DFT results

| Formula | Symmetry | Theory | V/N [Å3/atom] |
|---|---|---|---|
| LaLuCu2O6 | R32 | BEEF-vdW | 11.6 |
| iridium monoboride | P4/nmm | r2SCAN+SOC | 10.7 |
| HfZr3Ni4Ge4 | Pm | PET-OMat-S (machine-learned potential) | 15.6 |
| Sn2Ge6S4Te3Se | Cm | GGA-PBEsol | 23.2 |